Formula & Method & Remark & log10 kb (s⁻¹ per site, unit coverages) at 300 °C & log10 of the reactive sticking probability at 300 °C \\
\hline
SiF2(CH3)2* dissociation into SiF2CH3* and CH3* on Mo(110) & harmonic transition-state theory on RPBE//rev-vdW-DF2 & DFT didn't follow the whole path & -2.4 & -16.3 \\